cyclo[CCCH₂CHCHCHCHCH](ads) on Cu(111)
functional: RPBE//rev-vdW-DF2
remark: the same calculation in rev-vdW-DF2 missed its lab check
ΔEf [CH₄(g)/H₂(g) reference]: 12.93 eV

(La_Zr, V_O) defect pair at the 180° domain wall parallel to (010) in the polar orthorhombic Pca2₁ phase of ZrO₂, opposite sign of tetragonal distortion in the two domains, no polar-layer offset, local Pbca structure, defect of charge +1 at fractional coordinates (0, 0, 0) and (-0.25, -0.25, 0.25) of the paraelectric parent, 3-coordinated oxygen site, wall area 54 Å² per defect
functional: r2SCAN on r2SCAN+rVV10 geometries
remark: not checked against measurements; uncorrected for its images' field, which can attract the wall; the defect changes its form as the wall passes
abs(ΔE) between the two domains: 0.001 eV